crystal	system	method	remark	E$_{a}$(from adsorbed state, 250 °C) in the Arrhenius rate law [eV]	log10 of the first-order rate constant for reaction of the adsorbed species, in s⁻¹, at 250 °C	log k$_{b}$ (base 10, backward reaction, s⁻¹) at 250 °C	log10 of the reaction probability at 250 °C
methylated amorphous SiO2 (a model of SiOCH), with 2.8 Si-CH3 and 1.4 OH per nm²	reaction O-H* + Mo(NtBu)2(NMe2)2 → O-Mo(NtBu)2(NMe2)* + HNMe2 (Mo(NtBu)2(NMe2)2 = bis(tert-butylimido)bis(dimethylamido)molybdenum), 1.45 nm² cell, gas at 10 Pa	transition-state theory on optB88-vdW//r²SCAN+rVV10	r2SCAN+rVV10 missed its lab check on sticking probabilities; one patch of a glass that a learned potential made; the slab may have a lower form	0.16	10.9	6.1	0.0